SevenNet-l3i5+D3(BJ) (machine-learned potential) predicts that tetragonal SrCaSF₂ [I4mm, #107] (1 + 1 superlattice) has a formation energy of -3.26 eV/atom.
PBEsol gives cubic In₄BiP₃ [P4̄3m, #215] a formation energy of -0.07 eV/atom.
PBEsol gives orthorhombic MgSnO₃ [Cmcm, #63] a formation energy of -2.07 eV/atom.
HSE06 gives monoclinic AgZn₄ [C2/m, #12] a formation energy of 0.00 eV/atom.